Simulation summary

We ran r2SCAN on an O atom (bonded to 1 Ga and 3 Zn at 1.81 to 2.17 Å) in amorphous InGaZnO4 (defect-free, quenched sample 4) (remark: such values missed their lab check; a learned potential made the glass) and found that its ¹⁷O C_Q is 2.28 MHz and its η (EFG) is 0.52.
We ran LAK on r2SCAN geometries on an O atom (neighbours Zn at 1.95 Å (which has 4 O), Zn at 1.97 Å (4 O), In at 2.17 Å (6 O), In at 2.19 Å (5 O); 2.5 Å from the defect) at interstitial H (charge -1; as H on metal; nearest metals Zn at 1.8 Å, Zn at 1.9 Å, In at 2.1 Å, Zn at 2.9 Å and Zn at 3.0 Å) in amorphous InZnO_x (In/Zn = 1/3) (remark: such values missed their lab check; a learned potential made the glass; usually not the lowest form at this charge) and found that its ¹⁷O C_Q is 1.75 MHz and its η (EFG) is 0.16.